DFT results

DFT (r2SCAN) predicts that Sr2RhFeSi2 [P-4m2] (remark: doubtful: it includes the strain energy of another functional's geometry) has a formation energy of -0.49 eV/atom. HSE06+D3(BJ) gives tetragonal carbon diselenide (CSe2) [No. 136] a formation energy of 0.81 eV/atom.